Simulation summary

Si in Fd-3m (in tension along [110], other stresses relaxed) was studied in DFT (r2SCAN), where its lateral strain ε$_{lat}$ parallel to [001] at 30% axial extension equals -18.1 %, its lateral strain ε$_{lat}$ parallel to [001] at 31.2% axial extension equals -19.0 % and its lateral strain ε$_{lat}$ parallel to [001] at 32.5% axial extension equals -22.8 %. silicon nitride (Si$_3$N$_4$) in P6$_3$/m (β-Si$_3$N$_4$ prototype, compression ∥ [10$\bar{1}$0], all other σ$_{ij}$ = 0) was studied in DFT (r2SCAN), where its transverse strain perpendicular to the loading direction and to [0001] at 12% compressive strain equals 4.7 %, its transverse strain perpendicular to the loading direction and to [0001] at 13% compressive strain equals 4.8 % and its transverse strain perpendicular to the loading direction and to [0001] at 14% compressive strain equals 5.0 %. Within DFT (r2SCAN), NbAl3 in I4/mmm (D022 structure, in tension along [110], other stresses relaxed) is found to have an ε$_{trans}$ (⊥ load, ⊥ [001]) at ε$_{axial}$ = +15% of -1.0 %, an ε$_{trans}$ (⊥ load, ⊥ [001]) at ε$_{axial}$ = +17.5% of -1.1 %, an ε$_{trans}$ (⊥ load, ⊥ [001]) at ε$_{axial}$ = +20% of -1.2 %, an ε$_{trans}$ (⊥ load, ⊥ [001]) at ε$_{axial}$ = +22.5% of -1.3 % and an ε$_{trans}$ (⊥ load, ⊥ [001]) at ε$_{axial}$ = +25% of -1.2 %. hafnium oxide (HfO$_2$) in P2$_1$/c (baddeleyite cell with a < b < c and monoclinic angle 100°, compressed in the [001] direction, free to deform laterally and in shear) was studied in DFT (r2SCAN), where its transverse strain perpendicular to the loading direction and to [010] at 0.8% compressive strain equals 0.0 %, its transverse strain perpendicular to the loading direction and to [010] at 2% compressive strain equals 0.1 %, its transverse strain perpendicular to the loading direction and to [010] at 4% compressive strain equals 0.2 %, its transverse strain perpendicular to the loading direction and to [010] at 6% compressive strain equals 0.4 %, its transverse strain perpendicular to the loading direction and to [010] at 8% compressive strain equals 0.7 % and its transverse strain perpendicular to the loading direction and to [010] at 10% compressive strain equals 1.0 %. scandium trialuminide (Al$_3$Sc) in Pm$\bar{3}$m (ordered fcc (L1_2), tensile axis ∥ [110], σ$_{ij}$ = 0 except for the axial component) was studied in DFT (r2SCAN), where its ε$_{trans}$ (⊥ load, ⊥ [001]) at ε$_{axial}$ = +15% equals -2.0 %, its ε$_{trans}$ (⊥ load, ⊥ [001]) at ε$_{axial}$ = +17.5% equals -2.2 %, its ε$_{trans}$ (⊥ load, ⊥ [001]) at ε$_{axial}$ = +20% equals -2.4 % and its ε$_{trans}$ (⊥ load, ⊥ [001]) at ε$_{axial}$ = +22.5% equals -1.2 %. Within DFT (r2SCAN), copper (Cu) in Fm$\bar{3}$m (uniaxial tension along [100] superimposed on a constant hydrostatic pressure of 4 GPa, other stress components relaxed, stress and strain relative to the hydrostatic state) (remark: past the first instability in r2SCAN) is found to have a lateral strain ε$_{lat}$ parallel to [010] at 40% axial extension of -6.8 %, a lateral strain ε$_{lat}$ parallel to [010] at 42.5% axial extension of -6.9 % and a lateral strain ε$_{lat}$ parallel to [010] at 45% axial extension of -7.0 %. Within DFT (r2SCAN), purple plague (AuAl$_2$) in Fm$\bar{3}$m (cubic fluorite phase, [100] tensile loading, zero lateral and shear stresses) (remark: past the first instability in r2SCAN) is found to have a lateral strain ε$_{lat}$ parallel to [010] at 32.5% axial extension of -8.7 %, a lateral strain ε$_{lat}$ parallel to [010] at 35% axial extension of -9.1 %, a lateral strain ε$_{lat}$ parallel to [010] at 37.5% axial extension of -9.5 % and a lateral strain ε$_{lat}$ parallel to [010] at 40% axial extension of -10.0 %. Within DFT (r2SCAN), tantalum nitride (TaN) in P$\bar{6}$m2 (WC-type, [0001] tension under a constant hydrostatic tensile stress of 2 GPa, other stress components relaxed, stress and strain relative to the hydrostatic state) is found to have an ε$_{trans}$ (⊥ load, ⊥ [2$\bar{1}$$\bar{1}$0]) at ε$_{axial}$ = +15% of -1.5 %. An ordered substitutional alloy with C occupying 1/8 of the Al sites in aluminum nitride (AlN) in P6$_3$mc (wurtzite, charge-neutral Al$_7$CN$_8$ supercell, space group P3m1, uniaxial tension along [0001], other stress components relaxed) was studied in DFT (r2SCAN) (remark: run without spin, though a magnetic state lies lower at the highest stress; past the peak, where the crystal may have given way), where its ε$_{trans}$ (⊥ load, ⊥ [2$\bar{1}$$\bar{1}$0]) at ε$_{axial}$ = +8.8% equals -1.6 %. Within DFT (r2SCAN), barium titanate (BaTiO$_3$) in P4mm (tetragonal perovskite structure, in tension along [110], other stresses relaxed) (remark: in r2SCAN the structure is unstable, or nearly so, even before it's strained) is found to have a lateral strain ε$_{lat}$ parallel to [001] at 1% axial extension of -0.7 %, a lateral strain ε$_{lat}$ parallel to [001] at 2.5% axial extension of -1.5 %, a lateral strain ε$_{lat}$ parallel to [001] at 5% axial extension of -2.9 %, a lateral strain ε$_{lat}$ parallel to [001] at 7.5% axial extension of -3.8 %, a lateral strain ε$_{lat}$ parallel to [001] at 10% axial extension of -4.8 % and a lateral strain ε$_{lat}$ parallel to [001] at 12.5% axial extension of -5.6 %. Within DFT (r2SCAN), tantalum (Ta) in Im$\bar{3}$m (tensile loading in the [111] direction, uniaxial stress state) is found to have an ε$_{trans}$ (⊥ load, ⊥ [1$\bar{1}$0]) at ε$_{axial}$ = +1% of -0.3 %, an ε$_{trans}$ (⊥ load, ⊥ [1$\bar{1}$0]) at ε$_{axial}$ = +2.5% of -0.8 %, an ε$_{trans}$ (⊥ load, ⊥ [1$\bar{1}$0]) at ε$_{axial}$ = +5% of -1.6 %, an ε$_{trans}$ (⊥ load, ⊥ [1$\bar{1}$0]) at ε$_{axial}$ = +7.5% of -2.4 % and an ε$_{trans}$ (⊥ load, ⊥ [1$\bar{1}$0]) at ε$_{axial}$ = +8.8% of -2.9 %. CoSi2 in Fm-3m (fluorite-type structure, in tension along [110], other stresses relaxed) was studied in DFT (r2SCAN), where its lateral strain ε$_{lat}$ parallel to [001] at 1% axial extension equals -0.6 %, its lateral strain ε$_{lat}$ parallel to [001] at 2.5% axial extension equals -1.3 %, its lateral strain ε$_{lat}$ parallel to [001] at 5% axial extension equals -2.4 %, its lateral strain ε$_{lat}$ parallel to [001] at 7.5% axial extension equals -3.2 %, its lateral strain ε$_{lat}$ parallel to [001] at 10% axial extension equals -3.9 % and its lateral strain ε$_{lat}$ parallel to [001] at 12.5% axial extension equals -4.5 %. silica (SiO$_2$) in P3$_1$21 (α-quartz structure, uniaxial tension along [2$\bar{1}$$\bar{1}$0], all other stress components relaxed) was studied in DFT (r2SCAN), where its ε$_{trans}$ (⊥ load, ⊥ [01$\bar{1}$0]) at ε$_{axial}$ = +30% equals -11.9 % and its ε$_{trans}$ (⊥ load, ⊥ [01$\bar{1}$0]) at ε$_{axial}$ = +32.5% equals -13.0 %. aluminum (Al) in Fm$\bar{3}$m (tensile loading in the [110] direction, uniaxial stress state) was studied in DFT (r2SCAN), where its ε$_{trans}$ (⊥ load, ⊥ [001]) at ε$_{axial}$ = +1% equals -0.2 %, its ε$_{trans}$ (⊥ load, ⊥ [001]) at ε$_{axial}$ = +2.5% equals -0.5 %, its ε$_{trans}$ (⊥ load, ⊥ [001]) at ε$_{axial}$ = +5% equals -0.9 %, its ε$_{trans}$ (⊥ load, ⊥ [001]) at ε$_{axial}$ = +7.5% equals -1.3 %, its ε$_{trans}$ (⊥ load, ⊥ [001]) at ε$_{axial}$ = +10% equals -1.6 % and its ε$_{trans}$ (⊥ load, ⊥ [001]) at ε$_{axial}$ = +12.5% equals -1.8 %. An ordered alloy with Sc on 1 of 2 Ga sites in GaN in P63mc (wurtzite structure, neutral GaScN2 cell of symmetry P3m1, Sc fills whole (0001) planes, in tension along [0001], other stresses relaxed) was studied in DFT (r2SCAN), where its ε$_{trans}$ (⊥ load, ⊥ [2$\bar{1}$$\bar{1}$0]) at ε$_{axial}$ = +15% equals -3.1 %, its ε$_{trans}$ (⊥ load, ⊥ [2$\bar{1}$$\bar{1}$0]) at ε$_{axial}$ = +17.5% equals -3.2 %, its ε$_{trans}$ (⊥ load, ⊥ [2$\bar{1}$$\bar{1}$0]) at ε$_{axial}$ = +18.9% equals -3.2 %, its ε$_{trans}$ (⊥ load, ⊥ [2$\bar{1}$$\bar{1}$0]) at ε$_{axial}$ = +20% equals -3.2 %, its ε$_{trans}$ (⊥ load, ⊥ [2$\bar{1}$$\bar{1}$0]) at ε$_{axial}$ = +21.2% equals -3.2 % and its ε$_{trans}$ (⊥ load, ⊥ [2$\bar{1}$$\bar{1}$0]) at ε$_{axial}$ = +22.5% equals -3.1 %. germanium (Ge) in Fd$\bar{3}$m (uniaxial tension along [100] superimposed on a constant hydrostatic pressure of 4 GPa, other stress components relaxed, stress and strain relative to the hydrostatic state) was studied in DFT (r2SCAN), where its ε$_{trans}$ (⊥ load, ⊥ [010]) at ε$_{axial}$ = +15% equals -3.2 %, its ε$_{trans}$ (⊥ load, ⊥ [010]) at ε$_{axial}$ = +17.5% equals -3.6 %, its ε$_{trans}$ (⊥ load, ⊥ [010]) at ε$_{axial}$ = +20% equals -4.1 %, its ε$_{trans}$ (⊥ load, ⊥ [010]) at ε$_{axial}$ = +22.5% equals -4.6 %, its ε$_{trans}$ (⊥ load, ⊥ [010]) at ε$_{axial}$ = +25% equals -5.2 % and its ε$_{trans}$ (⊥ load, ⊥ [010]) at ε$_{axial}$ = +27.5% equals -6.2 %. carbon (C) in Fd$\bar{3}$m (tensile loading in the [221] direction, uniaxial stress state) was studied in DFT (r2SCAN), where its ε$_{trans}$ (⊥ load, ⊥ [1$\bar{1}$0]) at ε$_{axial}$ = +13.8% equals -0.8 %, its ε$_{trans}$ (⊥ load, ⊥ [1$\bar{1}$0]) at ε$_{axial}$ = +14.4% equals -0.9 % and its ε$_{trans}$ (⊥ load, ⊥ [1$\bar{1}$0]) at ε$_{axial}$ = +15% equals -0.9 %. Within DFT (r2SCAN), molybdenum (Mo) in Im$\bar{3}$m (under [100] uniaxial compressive stress) is found to have a transverse strain perpendicular to the loading direction and to [010] at 0.8% compressive strain of 0.2 %, a transverse strain perpendicular to the loading direction and to [010] at 2% compressive strain of 0.5 %, a transverse strain perpendicular to the loading direction and to [010] at 4% compressive strain of 1.1 %, a transverse strain perpendicular to the loading direction and to [010] at 6% compressive strain of 1.6 %, a transverse strain perpendicular to the loading direction and to [010] at 8% compressive strain of 2.3 % and a transverse strain perpendicular to the loading direction and to [010] at 10% compressive strain of 3.4 %. Within DFT (r2SCAN), ruthenium aluminide (RuAl) in Pm$\bar{3}$m (uniaxial tension along [111] superimposed on a constant hydrostatic pressure of 8 GPa, other stress components relaxed, stress and strain relative to the hydrostatic state) (remark: run without spin, though a magnetic state lies lower at the highest stress) is found to have a lateral strain ε$_{lat}$ parallel to [1$\bar{1}$0] at 1% axial extension of -0.3 %, a lateral strain ε$_{lat}$ parallel to [1$\bar{1}$0] at 2.5% axial extension of -0.6 %, a lateral strain ε$_{lat}$ parallel to [1$\bar{1}$0] at 5% axial extension of -1.3 %, a lateral strain ε$_{lat}$ parallel to [1$\bar{1}$0] at 7.5% axial extension of -1.9 %, a lateral strain ε$_{lat}$ parallel to [1$\bar{1}$0] at 10% axial extension of -2.5 % and a lateral strain ε$_{lat}$ parallel to [1$\bar{1}$0] at 12.5% axial extension of -3.1 %. Within DFT (r2SCAN), iridium (Ir) in Fm$\bar{3}$m (tensile axis [111], superimposed isotropic tension held at 2 GPa, remaining stresses relaxed, with the hydrostatically expanded crystal as the stress and strain reference) (remark: past the first instability in r2SCAN) is found to have an ε$_{trans}$ (⊥ load, ⊥ [1$\bar{1}$0]) at ε$_{axial}$ = +22.5% of -3.1 %. Within DFT (r2SCAN), tantalum trialuminide (TaAl$_3$) in I4/mmm (D022 structure, in tension along [110], other stresses relaxed) is found to have a lateral strain ε$_{lat}$ parallel to [001] at 15% axial extension of -3.0 %, a lateral strain ε$_{lat}$ parallel to [001] at 17.5% axial extension of -3.7 %, a lateral strain ε$_{lat}$ parallel to [001] at 20% axial extension of -4.5 % and a lateral strain ε$_{lat}$ parallel to [001] at 22.5% axial extension of -5.6 %. GaAs in F-43m (under a constant hydrostatic tension of 2 GPa, in tension along [111], other stresses relaxed, stress and strain counted from the hydrostatic state) was studied in DFT (r2SCAN), where its ε$_{trans}$ (⊥ load, ⊥ [1$\bar{1}$0]) at ε$_{axial}$ = +13.8% equals -1.0 %, its ε$_{trans}$ (⊥ load, ⊥ [1$\bar{1}$0]) at ε$_{axial}$ = +15% equals -1.0 % and its ε$_{trans}$ (⊥ load, ⊥ [1$\bar{1}$0]) at ε$_{axial}$ = +17.5% equals -0.9 %. Within DFT (r2SCAN), nickel monoaluminide (NiAl) in Pm$\bar{3}$m (under [110] uniaxial compressive stress) is found to have a lateral strain in the [001] direction at 12% axial compression of 14.8 % and a lateral strain in the [001] direction at 14% axial compression of 17.9 %. Within DFT (r2SCAN), nickel monosilicide (NiSi) in Pnma (MnP-type, b < a < c, uniaxial tension along [011], all other stress components relaxed) is found to have an ε$_{trans}$ (⊥ load, ⊥ [100]) at ε$_{axial}$ = +1% of -0.3 %, an ε$_{trans}$ (⊥ load, ⊥ [100]) at ε$_{axial}$ = +2.5% of -0.8 %, an ε$_{trans}$ (⊥ load, ⊥ [100]) at ε$_{axial}$ = +5% of -1.6 %, an ε$_{trans}$ (⊥ load, ⊥ [100]) at ε$_{axial}$ = +6.2% of -1.7 % and an ε$_{trans}$ (⊥ load, ⊥ [100]) at ε$_{axial}$ = +7.5% of -1.9 %. Within DFT (r2SCAN), Ru in P63/mmc (under a constant hydrostatic pressure of 4 GPa, in tension along [0001], other stresses relaxed, stress and strain counted from the hydrostatic state) (remark: past the first instability in r2SCAN) is found to have a lateral strain ε$_{lat}$ parallel to [2$\bar{1}$$\bar{1}$0] at 10% axial extension of -1.7 %, a lateral strain ε$_{lat}$ parallel to [2$\bar{1}$$\bar{1}$0] at 12.5% axial extension of -2.0 %, a lateral strain ε$_{lat}$ parallel to [2$\bar{1}$$\bar{1}$0] at 15% axial extension of -2.4 %, a lateral strain ε$_{lat}$ parallel to [2$\bar{1}$$\bar{1}$0] at 17.5% axial extension of -2.9 %, a lateral strain ε$_{lat}$ parallel to [2$\bar{1}$$\bar{1}$0] at 20% axial extension of -3.3 % and a lateral strain ε$_{lat}$ parallel to [2$\bar{1}$$\bar{1}$0] at 22.5% axial extension of -3.7 %. AlAs in F-43m (in tension along [110], other stresses relaxed) was studied in DFT (r2SCAN), where its ε$_{trans}$ (⊥ load, ⊥ [001]) at ε$_{axial}$ = +28.1% equals 0.2 %, its ε$_{trans}$ (⊥ load, ⊥ [001]) at ε$_{axial}$ = +28.7% equals 0.1 %, its ε$_{trans}$ (⊥ load, ⊥ [001]) at ε$_{axial}$ = +29.4% equals 0.0 %, its ε$_{trans}$ (⊥ load, ⊥ [001]) at ε$_{axial}$ = +30% equals -0.1 % and its ε$_{trans}$ (⊥ load, ⊥ [001]) at ε$_{axial}$ = +31.2% equals -0.3 %. Within DFT (r2SCAN), molybdenum disilicide (MoSi$_2$) in I4/mmm (C11b structure, uniaxial compression along [100], all other stress components relaxed) (remark: past the first instability in r2SCAN) is found to have a lateral strain in the [010] direction at 17% axial compression of 18.0 % and a lateral strain in the [010] direction at 18% axial compression of 20.0 %. Within DFT (r2SCAN), SiC in F-43m (in tension along [110], other stresses relaxed) is found to have a lateral strain ε$_{lat}$ parallel to [001] at 15% axial extension of -5.5 %, a lateral strain ε$_{lat}$ parallel to [001] at 17.5% axial extension of -6.5 %, a lateral strain ε$_{lat}$ parallel to [001] at 20% axial extension of -7.5 %, a lateral strain ε$_{lat}$ parallel to [001] at 22.5% axial extension of -8.6 %, a lateral strain ε$_{lat}$ parallel to [001] at 25% axial extension of -9.7 % and a lateral strain ε$_{lat}$ parallel to [001] at 27.5% axial extension of -11.0 %. alumina (Al$_2$O$_3$) in R$\bar{3}$c (corundum structure, uniaxial compression along [2$\bar{1}$$\bar{1}$0], all other stress components relaxed) was studied in DFT (r2SCAN), where its lateral strain in the [01$\bar{1}$0] direction at 0.8% axial compression equals 0.3 %, its lateral strain in the [01$\bar{1}$0] direction at 2% axial compression equals 0.6 %, its lateral strain in the [01$\bar{1}$0] direction at 4% axial compression equals 1.4 %, its lateral strain in the [01$\bar{1}$0] direction at 6% axial compression equals 2.2 %, its lateral strain in the [01$\bar{1}$0] direction at 8% axial compression equals 3.2 % and its lateral strain in the [01$\bar{1}$0] direction at 10% axial compression equals 4.5 %. Within DFT (r2SCAN), Rh in Fm-3m (in tension along [210], other stresses relaxed) is found to have a lateral strain ε$_{lat}$ parallel to [001] at 11.2% axial extension of -5.0 % and a lateral strain ε$_{lat}$ parallel to [001] at 12.5% axial extension of -5.8 %. Within DFT (r2SCAN), platinum dialuminide (PtAl$_2$) in Fm$\bar{3}$m (cubic fluorite phase, [110] tensile loading, zero lateral and shear stresses) is found to have an ε$_{trans}$ (⊥ load, ⊥ [001]) at ε$_{axial}$ = +15% of -2.9 % and an ε$_{trans}$ (⊥ load, ⊥ [001]) at ε$_{axial}$ = +17.5% of -3.3 %. Within DFT (r2SCAN), indium phosphide (InP) in F$\bar{4}$3m (uniaxial tension along [111] superimposed on a constant hydrostatic pressure of 8 GPa, other stress components relaxed, stress and strain relative to the hydrostatic state) is found to have a lateral strain ε$_{lat}$ parallel to [1$\bar{1}$0] at 15% axial extension of -3.6 %, a lateral strain ε$_{lat}$ parallel to [1$\bar{1}$0] at 17.5% axial extension of -3.9 %, a lateral strain ε$_{lat}$ parallel to [1$\bar{1}$0] at 20% axial extension of -4.3 %, a lateral strain ε$_{lat}$ parallel to [1$\bar{1}$0] at 22.5% axial extension of -4.6 %, a lateral strain ε$_{lat}$ parallel to [1$\bar{1}$0] at 23.8% axial extension of -4.6 % and a lateral strain ε$_{lat}$ parallel to [1$\bar{1}$0] at 25% axial extension of -4.7 %.